Calculated properties

tetragonal V3Fr2O8 (P4bm) by r2SCAN+U shifted to the HSE06 gap -> direct absorption onset at α = 1 μm⁻¹ 3.17 eV, computed energy difference ΔE (absorption onset minus band gap) 0.08 eV, direct absorption onset at α = 10 μm⁻¹ 3.23 eV, direct optical absorption coefficient α at λ = 589 nm 0.00 per μm, ideal PCE at 0.5 μm absorber thickness (direct transitions only) 3.1 %
NaRuF5 (C2/c) by r2SCAN shifted to the HSE06 gap -> direct absorption onset at α = 1 μm⁻¹ 3.52 eV, computed energy difference ΔE (absorption onset minus band gap) 0.75 eV, direct absorption onset at α = 10 μm⁻¹ 3.59 eV, direct optical absorption coefficient α at λ = 589 nm 0.00 per μm, ideal PCE at 0.5 μm absorber thickness (direct transitions only) 1.9 %
monoclinic CdO2Cl2 (C2/m) by r2SCAN+rVV10 shifted to the HSE06 gap -> direct absorption onset at α = 1 μm⁻¹ 4.97 eV, computed energy difference ΔE (absorption onset minus band gap) 0.04 eV, direct absorption onset at α = 10 μm⁻¹ 5.12 eV, direct optical absorption coefficient α at λ = 589 nm 0.00 per μm, ideal PCE at 0.5 μm absorber thickness (direct transitions only) 0.0 %
monoclinic PuNa2O2Cl4 (C2/m) by r2SCAN shifted to the HSE06 gap -> direct absorption onset at α = 1 μm⁻¹ 2.99 eV, computed energy difference ΔE (absorption onset minus band gap) 0.16 eV, direct absorption onset at α = 10 μm⁻¹ 3.65 eV, direct optical absorption coefficient α at λ = 589 nm 0.00 per μm, ideal PCE at 0.5 μm absorber thickness (direct transitions only) 3.9 %